DFT results

the gas-phase dissociative electron attachment e⁻ + Zr(OMe)4(NH3) → Zr(OMe)4⁻ + NH3 was studied in r²SCAN-D4//ωB97X-D3(BJ) (remark: not checked against measurements), where its thermodynamic energy threshold E_thr at 0 K equals 0.89 eV.